First-principles data

## FeSi-type RuSi [P213], interstitial Li
hybrid DFT (HSE06) results
remark: this charge state isn't settled
shortest Li–Si bond length, q = -1: 2.04 Å